Calculated properties

r2SCAN+rVV10 predicts that InSeBr [P3m1] has a density-of-states mass of the electrons of 0.21 mₑ, an electron mass in the lightest direction of 0.18 mₑ, an electron mass in the heaviest direction of 0.29 mₑ, an electrons' distance to the next band at their edge of 3.66 eV, a density-of-states mass of the holes of 4.22 mₑ and a hole mass in the lightest direction of 2.28 mₑ.

r2SCAN+rVV10 predicts that β-BaCu₂S₂ has a density-of-states mass of the electrons of 0.45 mₑ, an electron mass in the lightest direction of 0.21 mₑ, an electron mass in the heaviest direction of 2.59 mₑ, an electrons' distance to the next band at their edge of 1.33 eV, a density-of-states mass of the holes of 3.62 mₑ and a hole mass in the lightest direction of 1.08 mₑ.

r2SCAN meta-GGA gives Mn₃As₂ [Pn-3m] a density-of-states mass of the electrons of 2.29 mₑ, an electron mass in the lightest direction of 1.04 mₑ, an electron mass in the heaviest direction of 1.04 mₑ, an electrons' distance to the next band at their edge of 0.55 eV, a density-of-states mass of the holes of 7.05 mₑ and a hole mass in the lightest direction of 1.34 mₑ.

r2SCAN+rVV10 predicts that ordered Hf₀.₅Zr₀.₅Se₀.₅S₂.₅ [Pm] has a density-of-states mass of the electrons of 2.80 mₑ, an electron mass in the lightest direction of 0.08 mₑ, an electrons' distance to the next band at their edge of 0.70 eV, a density-of-states mass of the holes of 3.57 mₑ, a hole mass in the lightest direction of 0.61 mₑ and a hole mass in the heaviest direction of 17.49 mₑ.